DFT (r2SCAN) predicts that V2W13MoSnAs (I4mm) (remark: the magnetic order is undecided) has a magnetic moment per atom of 0.00 μB per atom.

DFT (r2SCAN) predicts that rhombohedral Mg3Ti4GeO12 (R-3) has a calculated minimum vertical gap between the valence and conduction bands of 2.58 eV.

DFT (r2SCAN) predicts that rhombohedral Ca2MgSe2F2(01-15) surface (R-3m) has an ionization energy of 4.99 eV.

hybrid DFT (HSE06) gives tetragonal CaBePF (P4/nmm) (remark: or more) a HSE06 hole effective mass along the heaviest direction of 50 m0.

r2SCAN+rVV10 gives trigonal Rb13Ag2P5 (P-3m1) a magnetic moment per atom of 0.00 μB per atom.

r2SCAN+U gives EuAg7Mn7InF48 (P1) an atomic volume of 13.2 Å³ per atom.

DFT (r2SCAN) predicts that trigonal Pb6Sc7Hf8N12(0001) surface (P-31m) has a specific surface energy of 0.09 J/m2.

DFT (r2SCAN) gives tetragonal Mn4Pd9In3 (I4/mmm) a formation energy of -0.53 eV atom⁻¹.

DFT (r2SCAN) gives tetragonal Pd13Be11Ga2 (P4/mmm) a bulk modulus B of 183 GPa.

learned potential, on a structure that it relaxed and DFT didn't gives orthorhombic Os2Ga5Si(111) surface (Pnnm) (slab: large) a MLIP adsorption energy of H (MLIP-relaxed structure, no DFT relaxation) of -0.77 eV, a MLIP adsorption energy of S (MLIP-relaxed structure, no DFT relaxation) of -1.46 eV and a ΔE_H* − ΔE_S* (ML potential, geometry relaxed by the same potential and not by DFT) of 0.69 eV.

DFT (r2SCAN) gives rhombohedral ordered Ge0.125Si0.875(0001) surface (R-3m) a specific surface energy of 1.55 J/m2.

DFT (r2SCAN) predicts that the (230) surface of MgZnGaSbN4 (Pc) has a specific surface energy of 1.41 J/m2.

hybrid DFT (HSE06) predicts that Ba2ZnTeO6 (Fm-3m) has a magnetic moment per atom of 0.00 μB per atom.

DFT (r2SCAN) gives Zr5PdGe2 (Cmcm) a magnetic moment per atom of 0.00 μB per atom.

hybrid DFT (HSE06) predicts that orthorhombic ordered In0.5Al0.5N (Pmc21) has a calculated minimum vertical gap between the valence and conduction bands of 2.54 eV. When In0.5Al0.5N (alloy, wurtzite, P63mc) is measured, the optical gap is 2.56 eV (film, sputtered on sapphire, degenerate n-type 10^20-10^21 cm-3, Burstein-Moss shifted).

DFT (r2SCAN) gives trigonal Ga23Ge2As12P11(01-13) surface (P3m1) a specific surface energy of 0.86 J/m2.

DFT (r2SCAN) predicts that orthorhombic KCuZrTeSe2 (Cmcm) (elements: metals) has a minimum site-exchange energy of two unlike atoms of 2.02 eV.

DFT (r2SCAN) predicts that cubic ordered AcGa0.5Al0.5O3 (Fm-3m) has a bulk modulus B of 197 GPa.

DFT (r2SCAN) gives cubic Y6Pd16Al7 (Fm-3m) a bulk modulus B of 122 GPa.

r2SCAN+rVV10 gives rhombohedral ordered Mg0.8Zn0.2Se (R3m) a D_calc of 3.66 g/cm³, a signed distance to the hull of all other phases (positive above) of 30 meV atom⁻¹ and a cohesive energy of 3.56 eV atom⁻¹.

r2SCAN+rVV10 gives tetragonal CdIn2SnAs4(103) surface (I-42m) a specific surface energy of 0.74 J/m2.

DFT (r2SCAN) gives B20 NiSi (P213) a calculated band-gap energy of 0.00 eV. When NiSi (Pnma) is measured, the band gap is 0 eV (metallic, no gap).

DFT (r2SCAN) predicts that HfTiO4 (Pca21) has an atomic volume of 10.8 Å³ per atom.

PBEsol, at the ground state's structure predicts that orthorhombic CaLu2O4 (Pnma) has an estimated energy separation from the Ce³⁺ 5d state to the conduction band minimum of 0.73 eV.

DFT (r2SCAN) gives tetragonal Cu2ZnSiSe4 (copper zinc silicon selenide) (P-421m) a magnetic moment per atom of 0.00 μB per atom.

DFT (r2SCAN) predicts that a neutral Y vacancy (V_Y) in orthorhombic Y2Os3Si5 (Pnnm) (yttrium chemical potential at its upper limit) has an E_form of 4.16 eV.

DFT (r2SCAN) predicts that monoclinic Cd15Zn16AlPTe31(010) surface (Cm) has a specific surface energy of 0.28 J/m2.

DFT (r2SCAN) gives tetragonal TiW2B4(113) surface (P42/mmc) a specific surface energy of 2.77 J/m2.

DFT (r2SCAN) predicts that hexagonal ScRhTe(11-23) surface (P63mc) has a specific surface energy of 0.81 J/m2.

hybrid DFT (HSE06) gives K4Pd(PO4)2 (C2/m) an atomic volume of 17.1 Å³ per atom.

DFT (r2SCAN) predicts that orthorhombic LaYNiGa2 (Cmcm) has a formation energy of -0.51 eV atom⁻¹.

DFT (r2SCAN) gives tetragonal YAu3(101) surface (I4/mmm) a specific surface energy of 0.99 J/m2.